Simulation summary

According to hybrid DFT (HSE06), Na3PSe3S in R3c has a calculated band gap of 2.28 eV. According to r2SCAN+rVV10, RaThSb2 in R-3m has a calculated least direct gap of 0.71 eV and a calculated band gap with spin-orbit coupling of 0.15 eV. At the r2SCAN+rVV10 level, PtTa2Se2S4 in C2/m shows an elastic constant (C11) of 42.9 GPa, an elastic constant (C12) of 12.3 GPa, an elastic constant (C13) of 21.6 GPa, an elastic constant (C22) of 183 GPa, an elastic constant (C23) of 36.7 GPa and an elastic constant (C33) of 184 GPa. According to DFT (r2SCAN), Zn2Ni15Sr2 in R-3m has a nearest neighbours (Ni–Ni) of 2.38 Å, a nearest neighbours (Zn–Zn) of 2.43 Å and a nearest neighbours (Sr–Zn) of 3.01 Å.